Cl occupying the oxygen site in underdense a-InGaZnO$_4$ (ρ = 5.53 g cm⁻³), at an O site originally bonded to Ga at 1.86 Å, Zn at 1.94 Å, In at 2.32 Å, In at 2.40 Å, Fermi level at the conduction band minimum, against ½Cl2 and ½O2 by r²SCAN (remark: a learned potential made the glass; not checked against measurements; one site in one model; in a larger cell the conduction band may take its electrons; the ion has left its site, so it's more like an interstitial near a neutral vacancy; includes a lasting rearrangement of the glass) → energy required to form the defect in charge state -1 2.52 eV
B-segregated Ru(0001)/3C-SiC(111) coincidence interface, Si-terminated, most stable site, one solute atom per 0.76 nm², matched at 4:3 surface cells, rotated by 30°, SiC strained by 1.4% and 1.4% by r²SCAN (remark: an idealized interface, with no sites tried inside the SiC) → nearest C neighbor distance of the B solute 1.59 Å, nearest Ru neighbor distance of the B solute 2.11 Å, nearest Si neighbor distance of the B solute 2.12 Å, Bader charge on the B solute atom 0.25 e, Voronoi volume of the B solute 8.6 Å^3
gaseous ZrCl2Br2, name: dibromodichlorozirconium by binary-encounter-Bethe (BEB) theory on Hartree-Fock orbitals with an ωB97M-V threshold (remark: not checked against measurements; Hartree-Fock's electronic state may differ from DFT's) → electron collisional ionisation rate coefficient in a Maxwellian plasma with kT_e = 2 eV 2.7e-16 m³/s, electron collisional ionisation rate coefficient in a Maxwellian plasma with kT_e = 3 eV 2.8e-15 m³/s, electron collisional ionisation rate coefficient in a Maxwellian plasma with kT_e = 5 eV 2.2e-14 m³/s, electron collisional ionisation rate coefficient in a Maxwellian plasma with kT_e = 10 eV 1.2e-13 m³/s
decomposition of surface-bound NBN to surface-bound BN and nitrogen adatom on Ru(10$\bar{1}$5) by harmonic transition-state theory on r²SCAN+rVV10//rev-vdW-DF2 (remark: the same calculation in rev-vdW-DF2 missed its lab check on barriers; the barrier may be too low, as DFT didn't follow the whole path) → log10(k$_f$/s⁻¹) at 200 °C 0.6, log10(k$_f$/s⁻¹) at 300 °C 2.7, log10(k$_f$/s⁻¹) at 400 °C 4.2, common logarithm of the rate constant of the back reaction in s⁻¹ per site, at 300 °C and unit coverages -3.5
ZnO (P63mc) with Nb on 6.25% of the Zn sites (2.6×10²¹ cm⁻³), periodic array of neutral dopants, at the undoped r2SCAN lattice, no spin-orbit coupling by TASK on r²SCAN geometries (remark: the same calculation in HSE06 missed its lab check) → electron optical mass 0.583 mₑ, ω$_p$ (unscreened) 2.50 eV
gaseous W(C6H6)2, name: bis(benzene)tungsten by binary-encounter-Bethe (BEB) theory on Hartree-Fock orbitals with an ωB97M-V threshold (remark: not checked against measurements; Hartree-Fock's electronic state may differ from DFT's) → total ionization cross section at an incident electron energy of 50 eV 37.4 Å², total ionization cross section at an incident electron energy of 70 eV 38.0 Å², total ionization cross section at an incident electron energy of 100 eV 36.0 Å², total ionization cross section at an incident electron energy of 200 eV 27.6 Å², total ionization cross section at an incident electron energy of 500 eV 15.8 Å², total ionization cross section at an incident electron energy of 1000 eV 9.52 Å²
Ta(NMe2)5 adsorbed on bare monoclinic HfO2(-111), coverage 0.76 per nm², intact by RPBE-D3//r²SCAN+rVV10 (remark: not checked against measurements; partly dissociated, with a bond stretched by over 18%) → adsorption energy, negative when adsorption is favourable -1.98 eV
Pca2₁ Hf$_{0.5}$Zr$_{0.5}$O$_2$ with 12.5% Ce on the cation sites, (111) film at +2% biaxial strain, one quasi-random Hf14Zr14Ce4O64 cell, single domain, axis 1 the long one and 3 along the polarization as counted from fluorite by r²SCAN+rVV10 (remark: not checked against measurements) → stiffness matrix element C11 289 GPa, stiffness matrix element C22 368 GPa, stiffness matrix element C33 364 GPa, stiffness matrix element C23 120 GPa, stiffness matrix element C13 85 GPa, stiffness matrix element C12 109 GPa
an isolated pair of neutral Ar and Cu atoms, lowest electronic state found, classical scattering by the repulsive part of the potential, Ar striking Cu at rest, by laboratory energy by scalar-relativistic r²SCAN (remark: not checked against measurements) → −(1/N)(dE/dx)_n at E = 163 eV 242 eV Å², −(1/N)(dE/dx)_n at E = 489 eV 429 eV Å², −(1/N)(dE/dx)_n at E = 1629 eV 762 eV Å², −(1/N)(dE/dx)_n at E = 4886 eV 1100 eV Å²
AlCl3 on clean In0.5Ga0.5As(110), intact molecule, surface coverage 0.69 nm^-2 by r²SCAN+rVV10 (remark: the alloy is an ordered stand-in) → q$_{ads}$ (Bader, net) -0.03 e, ΔE$_{vac}$ on adsorption 0.46 eV
hydroxylated anatase TiO2(001), with 4.7 terminal OH per nm², C atom (in C6H15O3Ti; bonded to 3 H and C; one of 4 alike) of the adsorbed product of the step O-Ti(OiPr)3* + H2O → O-Ti(OH)(OiPr)2* + iPrOH (earlier: Ti(OiPr)4 binds at O-H and loses OiPr as iPrOH), coverage 0.78 per nm² by HSE06 ΔSCF on r²SCAN+rVV10 geometries (remark: not checked against measurements; the real surface's full reconstruction is left out; the product may have lower forms) → core-level C 1s binding-energy shift (relative to C bonded to 3 H and C in gaseous Ti(OiPr)4) -0.26 eV
amorphous In-Ga-Zn oxide (In:Ga:Zn = 5:1:6), Zn atom (bonded to 4 O at 1.91 to 1.97 Å), defect-free, quenched sample 2 by HSE06 on r²SCAN geometries (remark: such values missed their lab check; a learned potential made the glass) → zinc-67 quadrupolar coupling C_Q -17.2 MHz
polar Pca2₁ phase of HfO$_2$ with 12.5 cat.% Pr and compensating vacancies on 3.12% of O sites, stress-free, one quasi-random Hf28Pr4O62 cell, single domain, axis 1 the long one and 3 along the polarization as counted from fluorite by r²SCAN (remark: not checked against measurements; the polar phase is strongly distorted) → stiffness matrix element C44 75 GPa, stiffness matrix element C55 60 GPa, stiffness matrix element C66 83 GPa
gas-phase dissociative ionization e⁻ + GaH(OMe) → Ga(OMe)⁺ + H + 2 e⁻ by r²SCAN-D4//ωB97X-D3(BJ) (remark: not checked against measurements) → 0 K thermochemical threshold energy 10.14 eV
LaNi$_2$In (space group Pmma), r2SCAN structure, axes b < a < c by HSE06 → ballistic conductance per unit area across the (001) plane 0.360 ×10¹⁵ S/m², ballistic conductance per unit area across the (100) plane 0.426 ×10¹⁵ S/m², ballistic conductance per unit area across the (010) plane 0.443 ×10¹⁵ S/m², ballistic conductance per unit area across the (110) plane 0.449 ×10¹⁵ S/m², ballistic conductance per unit area across the (101) plane 0.389 ×10¹⁵ S/m², ballistic conductance per unit area across the (011) plane 0.452 ×10¹⁵ S/m²
wurtzite Al0.67Sc0.33N with Ca on 4.17% of the cation sites and Si on 4.17% of the cation sites, stress-free, one quasi-random Al28Sc16Si2Ca2N48 cell by r²SCAN (remark: not checked against measurements) → a lattice parameter 3.281 Å, c-axis lattice constant 5.050 Å